{"compound": "Hf15In4Al", "space_group": "P4/mmm", "method": "r²SCAN", "Bader volume averaged over Hf sites [Å³]": 19.9, "Bader volume averaged over In sites [Å³]": 26.1, "Bader volume averaged over Al sites [Å³]": 21.6}